{"compound": "V4InC2Sb", "space_group": "P-6m2", "method": "r2SCAN+SOC", "density of electronic states g(E) within roughly 0.2 eV on either side of the Fermi level [states/eV per atom]": 0.687}
{"compound": "Ba4Mg5Y", "system": "(110) film, about 12 Å thick (on the ordered crystal's own axes), with La for the outermost Ba", "method": "r2SCAN", "density of electronic states g(E) within roughly 0.2 eV on either side of the Fermi level [states/eV per atom]": 1.140}
{"compound": "Nb4W5 (100) surface", "space_group": "I4/mmm", "system": "9.6 Å film", "method": "HISS", "remark": "doubtful", "density of electronic states g(E) within roughly 0.2 eV on either side of the Fermi level [states/eV per atom]": 0.683}
{"compound": "AuAg4In", "space_group": "C2/m", "system": "(100) surface, 17.3 Å film", "method": "r2SCAN+SOC", "density of electronic states g(E) within roughly 0.2 eV on either side of the Fermi level [states/eV per atom]": 0.286}
{"compound": "Ag3Te2", "space_group": "P-421m", "system": "(001) surface, 10.2 Å film", "method": "BLYP", "density of electronic states g(E) within roughly 0.2 eV on either side of the Fermi level [states/eV per atom]": 0.651}
{"compound": "MgCoB", "space_group": "P4/nmm", "method": "PBEsol", "density of electronic states g(E) within roughly 0.2 eV on either side of the Fermi level [states/eV per atom]": 0.219, "arithmetic mean of the Voigt and Reuss shear moduli [GPa]": 80.45, "Hill Young's modulus EH [GPa]": 193.3, "C11 [GPa]": 243.5, "C12 [GPa]": 79.68, "C13 [GPa]": 72.70}
{"compound": "SrCa2Mg2Ga2 (11-20) surface", "space_group": "R-3m", "system": "4.8 Å film", "method": "r2SCAN", "density of electronic states g(E) within roughly 0.2 eV on either side of the Fermi level [states/eV per atom]": 0.744}
{"compound": "Ti3Mo", "space_group": "Imma", "system": "(110) surface, 9.0 Å film", "method": "PBEsol", "density of electronic states g(E) within roughly 0.2 eV on either side of the Fermi level [states/eV per atom]": 1.502}
{"compound": "VMo3 (010) surface", "space_group": "Immm", "system": "8.7 Å film", "method": "HSE12s", "remark": "doubtful", "density of electronic states g(E) within roughly 0.2 eV on either side of the Fermi level [states/eV per atom]": 0.596}
{"compound": "Hf3Ti2In", "system": "thin (010)-oriented layer, about 13 Å thick ({110} on the underlying tetragonal axes)", "method": "HSE06", "density of electronic states g(E) within roughly 0.2 eV on either side of the Fermi level [states/eV per atom]": 1.122}
{"compound": "Hf2Mo3Si4 (100) surface", "space_group": "P2_1/c", "system": "12.5 Å film", "method": "r2SCAN+SOC", "density of electronic states g(E) within roughly 0.2 eV on either side of the Fermi level [states/eV per atom]": 0.555}
{"compound": "YScIr (10-10) surface", "space_group": "P-62m", "system": "18.3 Å film", "method": "PBEsol", "density of electronic states g(E) within roughly 0.2 eV on either side of the Fermi level [states/eV per atom]": 1.117}
{"compound": "ScGe", "system": "thin (001)-oriented layer, about 10 Å thick, with Zr for the outermost Sc", "method": "PBEsol", "density of electronic states g(E) within roughly 0.2 eV on either side of the Fermi level [states/eV per atom]": 0.508}
{"compound": "Ta3Nb3Pt2 (10-10) surface", "space_group": "R32", "system": "6.3 Å film", "method": "PBEsol", "density of electronic states g(E) within roughly 0.2 eV on either side of the Fermi level [states/eV per atom]": 1.101}
{"compound": "ScHfGe4 (010) surface", "space_group": "Amm2", "system": "7.6 Å film", "method": "r2SCAN-L", "density of electronic states g(E) within roughly 0.2 eV on either side of the Fermi level [states/eV per atom]": 0.668}
{"compound": "TaRh (100) surface", "space_group": "Pmma", "system": "13.6 Å film", "method": "WC", "density of electronic states g(E) within roughly 0.2 eV on either side of the Fermi level [states/eV per atom]": 0.655}